Simulation summary

When ordered Zn$_{0.5}$Cd$_{0.5}$S$_{0.5}$Se$_{0.5}$ (Cm) (under biaxial strain of +1% in the (001) plane, other dimensions fixed) is calculated with r²SCAN, the static permittivity is 9.6.
When LuZn$_{3}$InO$_{6}$ (R3m) is calculated with GGA-PBEsol (remark: doubtful), the static permittivity is 16.4.